Computed values

| Compound | System | Method | Remark | Result |
|---|---|---|---|---|
| amorphous Ga-Zn oxide (Ga:Zn = 2:1) | Zn atom (bonded to 4 O; 3.96 Å from the defect) at an O vacancy holding one H (charge -1; as H on metal; the missing O was bonded to 2 Ga and 1 Zn; nearest metals Ga at 1.4 Å, Zn at 1.8 Å, Ga at 2.2 Å, Ga at 3.1 Å and Ga at 3.2 Å) | DFT (r2SCAN) | not checked against measurements; a learned potential made the glass; metals trap two of the electrons; without the cell's charged background, about 0.2 eV higher per unit of positive charge; with the core hole its sign may differ | Zn 1s binding energy shift without final-state effects, relative to the Zn average in the defect-free film -0.17 eV; change in the atom's initial-state Zn 1s binding energy on introducing the defect 0.32 eV |
| amorphous In-Zn-O with In:Zn = 1:3 | Zn atom (bonded to 4 O; 2.98 Å from the defect) at an O vacancy (charge 0; the missing O was bonded to 2 In and 2 Zn; nearest metals In at 1.5 Å, In at 2.0 Å, Zn at 2.5 Å, Zn at 2.9 Å and Zn at 3.0 Å) | DFT (r2SCAN) | not checked against measurements; a learned potential made the glass; includes a lasting rearrangement of the glass; with the core hole its sign may differ | Zn 1s binding energy shift without final-state effects, relative to the Zn average in the defect-free film 0.93 eV; change in the atom's initial-state Zn 1s binding energy on introducing the defect 0.55 eV |
| amorphous In-Zn-O with In:Zn = 1:5 | Zn atom (bonded to 5 O; 3.95 Å from the defect) at an O vacancy holding one H (charge -1; as H on metal; the missing O was bonded to 1 In and 3 Zn; nearest metals Zn at 1.9 Å, Zn at 2.0 Å, Zn at 2.1 Å, In at 2.6 Å and Zn at 3.1 Å) | DFT (r2SCAN) | not checked against measurements; a learned potential made the glass; metals trap two of the electrons, and in HSE06 such forms are almost never as stable as charge +1; without the cell's charged background, about 0.2 eV higher per unit of positive charge; with the core hole its sign may differ | Zn 1s binding energy shift without final-state effects, relative to the Zn average in the defect-free film -0.51 eV; change in the atom's initial-state Zn 1s binding energy on introducing the defect -0.10 eV |
| amorphous In-Ga-Zn oxide (In:Ga:Zn = 1:3:6) | Zn atom (neighbours O at 1.86, 1.95 and 2.05 Å; H at 1.67 Å; nearest metal Zn at 2.72 Å; 1.67 Å from the defect) at interstitial H (charge -1; as H on metal; nearest metals Zn at 1.7 Å, Ga at 1.9 Å, Zn at 2.1 Å, Ga at 2.4 Å and Zn at 2.9 Å) | DFT (r2SCAN) | not checked against measurements; a learned potential made the glass; usually not the lowest form at this charge; without the cell's charged background, about 0.2 eV higher per unit of positive charge; with the core hole its sign may differ | Zn 1s binding energy shift without final-state effects, relative to the Zn average in the defect-free film 0.18 eV; change in the atom's initial-state Zn 1s binding energy on introducing the defect 0.02 eV |
| amorphous In-Ga-Zn oxide (In:Ga:Zn = 5:1:3) | Zn atom (bonded to 4 O; 2.59 Å from the defect) at interstitial H (charge +1; as a hydroxyl; nearest metals Zn at 2.4 Å, Ga at 2.4 Å, In at 2.4 Å, In at 2.5 Å and Zn at 2.6 Å) | DFT (r2SCAN) | not checked against measurements; a learned potential made the glass; without the cell's charged background, about 0.2 eV higher per unit of positive charge; with the core hole its sign may differ | Zn 1s binding energy shift without final-state effects, relative to the Zn average in the defect-free film 0.12 eV; change in the atom's initial-state Zn 1s binding energy on introducing the defect 0.18 eV |
| amorphous InGaZnO4 of low density (5.24 g/cm³) | Zn atom (bonded to 4 O; 3.95 Å from the defect) at interstitial H (charge +1; as a hydroxyl; nearest metals Zn at 2.5 Å, Zn at 2.6 Å, Ga at 3.3 Å, Zn at 3.4 Å and In at 3.4 Å) | DFT (r2SCAN) | not checked against measurements; a learned potential made the glass; includes a lasting rearrangement of the glass; without the cell's charged background, about 0.2 eV higher per unit of positive charge; with the core hole its sign may differ | Zn 1s binding energy shift without final-state effects, relative to the Zn average in the defect-free film 0.35 eV; change in the atom's initial-state Zn 1s binding energy on introducing the defect 0.17 eV |
| amorphous In-Zn-O with In:Zn = 1:2 | Zn atom (bonded to 4 O; 3.91 Å from the defect) at an O vacancy (charge +2; the missing O was bonded to 1 In and 3 Zn; nearest metals Zn at 2.5 Å, In at 2.8 Å, Zn at 2.9 Å, Zn at 3.0 Å and Zn at 3.1 Å) | DFT (r2SCAN) | not checked against measurements; a learned potential made the glass; without the cell's charged background, about 0.2 eV higher per unit of positive charge; with the core hole its sign may differ | Zn 1s binding energy shift without final-state effects, relative to the Zn average in the defect-free film 0.16 eV; change in the atom's initial-state Zn 1s binding energy on introducing the defect -0.01 eV |
| amorphous mixed oxide of indium, gallium and zinc in the atomic proportions 2:1:3 | Zn atom (bonded to 4 O; 3.06 Å from the defect) at an O vacancy (charge +2; the missing O was bonded to 1 In and 3 Zn; nearest metals Zn at 1.9 Å, Zn at 2.1 Å, In at 2.5 Å, Zn at 2.6 Å and Zn at 3.1 Å) | DFT (r2SCAN) | not checked against measurements; a learned potential made the glass; without the cell's charged background, about 0.2 eV higher per unit of positive charge; with the core hole its sign may differ | Zn 1s binding energy shift without final-state effects, relative to the Zn average in the defect-free film 0.31 eV; change in the atom's initial-state Zn 1s binding energy on introducing the defect -0.10 eV |
| amorphous Ga-Zn-O with Ga:Zn = 1:1 | Zn atom (bonded to 4 O; 3.50 Å from the defect) at interstitial H (charge +1; as a hydroxyl; nearest metals Ga at 2.4 Å, Zn at 2.5 Å, Ga at 2.6 Å, Zn at 3.1 Å and Zn at 3.1 Å) | DFT (r2SCAN) | not checked against measurements; a learned potential made the glass; includes a lasting rearrangement of the glass; without the cell's charged background, about 0.2 eV higher per unit of positive charge; with the core hole its sign may differ | Zn 1s binding energy shift without final-state effects, relative to the Zn average in the defect-free film -0.20 eV; change in the atom's initial-state Zn 1s binding energy on introducing the defect 0.13 eV |
| amorphous Ga-Zn-O with Ga:Zn = 1:5 | Zn atom (bonded to 4 O; 3.74 Å from the defect) at an O vacancy (charge +2; the missing O was bonded to 1 Ga and 3 Zn; nearest metals Zn at 1.8 Å, Zn at 2.1 Å, Zn at 2.3 Å, Ga at 2.5 Å and Zn at 3.2 Å) | DFT (r2SCAN) | not checked against measurements; a learned potential made the glass; without the cell's charged background, about 0.2 eV higher per unit of positive charge; with the core hole its sign may differ | Zn 1s binding energy shift without final-state effects, relative to the Zn average in the defect-free film 0.28 eV; change in the atom's initial-state Zn 1s binding energy on introducing the defect 0.55 eV |
| amorphous Ga-Zn-O with Ga:Zn = 5:1 | Zn atom (bonded to 5 O; 3.92 Å from the defect) at an O vacancy holding two H (charge 0; as two H on metals; the missing O was bonded to 3 Ga; nearest metals Ga at 1.9 Å, Ga at 2.1 Å, Ga at 2.6 Å, Ga at 3.0 Å and Ga at 3.4 Å) | DFT (r2SCAN) | not checked against measurements; a learned potential made the glass; with the core hole its sign may differ | Zn 1s binding energy shift without final-state effects, relative to the Zn average in the defect-free film -0.35 eV; change in the atom's initial-state Zn 1s binding energy on introducing the defect -0.12 eV |
| amorphous mixed oxide of indium, gallium and zinc in the atomic proportions 5:1:6 | Zn atom (neighbours O at 1.93, 1.94, 1.96 and 1.98 Å; nearest metal Zn at 2.81 Å), defect-free, melt-quenched sample 7 | DFT (r2SCAN) | not checked against measurements; a learned potential made the glass | Zn 1s binding energy shift without final-state effects, relative to the Zn average in the defect-free film -0.12 eV |